We ran r2SCAN+rVV10 on VCr2ScS6 (R-3, rhombohedral) and found that its magnetic moment is 0.8 μB/atom.
When ordered Cs0.75Rb0.25Te (Pm, monoclinic) is calculated with r2SCAN+rVV10, the magnetic moment is 0.0 μB/atom.
We ran r2SCAN+rVV10 on TiMnSb2 (P-3m1) and found that its magnetic moment is 1.1 μB/atom.
We ran DFT (r2SCAN) on Ta6MnNi2 (I4/mcm) and found that its magnetic moment is 0.0 μB/atom.
When ZrMgN2 (I41/amd, tetragonal) is calculated with DFT (r2SCAN), the magnetic moment is 0.0 μB/atom.
When UNiBi2 (P4/nmm) is calculated with DFT (PBEsol), the magnetic moment is 0.0 μB/atom.
We ran r2SCAN+U on TiMnCl5 (I41/a, tetragonal) (remark: the magnetic order is undecided) and found that its magnetic moment is 0.6 μB/atom.
When IrPt2O4 (P42/mmc, tetragonal) is calculated with DFT (r2SCAN), the magnetic moment is 0.2 μB/atom.
When BeScSi (P63/mmc, hexagonal) is calculated with DFT (r2SCAN), the magnetic moment is 0.0 μB/atom.
When Ni6Co11Lu2 (R-3m, rhombohedral) is calculated with DFT (r2SCAN), the magnetic moment is 1.1 μB/atom.
We ran DFT (PBE) on CuRh2O4 (Fd-3m) and found that its magnetic moment is 0.1 μB/atom.
We ran DFT (r2SCAN) on KOsO4H2 (P21, monoclinic) and found that its magnetic moment is 0.0 μB/atom.